DFT results

Calculations on CdTe2 (space group R-3m, #166) with r2SCAN+rVV10 yield an energy of formation of -0.18 eV/atom. With DFT-r2SCAN, we obtain for Ni6Fe3S8 (space group R3m) a density of 4.93 g/cm³, an energy above competing phases of 18 meV/atom, a cohesive energy of 4.33 eV/atom and a states at Fermi level of 0.49 per eV per atom. With r2SCAN+rVV10, we obtain for the (100) facet of Cd4Sb3As (space group P2_1, #4) a surface energy of 0.51 J/m2. Calculations on Cs3KO (space group P6_3/mmc, #194) with DFT-r2SCAN yield a bulk modulus of 5 GPa. With DFT-r2SCAN, we obtain for Rb4KBa (space group P4/mmm, #123) a spin polarisation of the current, negative for the minority spin of 0.00 %, a lowest plasma frequency of any direction of 2.73 eV, a highest plasma frequency of any direction of 2.92 eV, a resistivity times mean free path of 36.1 10⁻¹⁶ Ω m², a resistivity times mean free path, along the best axis of 35.5 10⁻¹⁶ Ω m² and a resistivity times mean free path, along the worst axis of 36.3 10⁻¹⁶ Ω m². With DFT-r2SCAN, we obtain for Sn4As (space group R-3m, #166) a net moment of 0.00 μB/atom. With DFT-r2SCAN, we obtain for ScB3C3 (space group P-62m, #189) a theoretical least direct gap of 0.78 eV. Calculations on the (02-21) facet of Ti2W3Re2Os (space group R-3m, #166) with DFT-r2SCAN yield a work function of 4.04 eV.